[r²SCAN molecular dynamics] cubic Si (Fd-3m, No. 227), Si PKA, E_PKA = 11.9 eV, one run, T = 0 K, 144 atoms, CN = 4 (Si), initial velocity along [-0.33 -0.95 -1], 49° off the PKA→bonded neighbor vector, impact parameter b = 0.9 Å to Si 3.7 Å ahead (remark: from the last frame, without relaxing): number of silicon vacancies remaining = 1, number of displaced atoms remaining (interstitial, off-site or antisite) = 1, number of atoms that replaced another atom of the same element = 1, final distance of the primary recoil atom from its original lattice site = 4.8 Å